| Crystal | Case | Functional | Remark | Result |
|---|---|---|---|---|
| amorphous In-Ga oxide (In:Ga = 1:5) | H atom (neighbours Ga at 1.53 Å (which has 3 O); nearest O at 2.33 and 2.76 Å) at interstitial H (charge -1; as H on metal; nearest metals Ga at 1.5 Å, Ga at 2.7 Å, Ga at 2.9 Å, In at 3.2 Å and Ga at 3.3 Å) | r2SCAN meta-GGA | such values missed their lab check, which had only other elements; a learned potential made the glass; usually not the lowest form at this charge; includes a lasting rearrangement of the glass | nuclear quadrupole coupling constant C_Q of ²H 0.079 MHz; EFG asymmetry parameter η 0.06 |
| (101) surface of α-cristobalite SiO2 with 4.9 Q³ silanols/nm² | band of the free O-H stretch of hydrogen-bonded OH2 bonded to Mg (one mode per cell) at the reacting site before the step Mg-O-H* + HfCl4 → Mg-O-HfCl3* + HCl (earlier: MgCp2 binds at O-H and loses Cp as CpH, then H2O replaces the grafted group's Cp with OH, releasing CpH), lateral cell size 1.6 nm² | DFT (PBEsol) | not checked against measurements; other bonds also changed, which the equation doesn't show | per-cell infrared absorption intensity for light polarized normal to the surface 37 km/mol |